First-principles data

Ti(HN(CH3)2)(N(CH3)2)(NH2)Cp adsorbed on N/Ti-terminated TiN(100) / rev-vdW-DF2 / smallest bond length between Ti of the adsorbate and N of the surface 1.97 Å / nearest-neighbor distance from adsorbate Ti to surface Ti 2.95 Å / smallest bond length between N of the adsorbate and Ti of the surface 2.13 Å / longest Ti-N bond length in the adsorbate 2.32 Å / longest C-N bond length in the adsorbate 1.48 Å / longest Ti-C bond length in the adsorbate 2.66 Å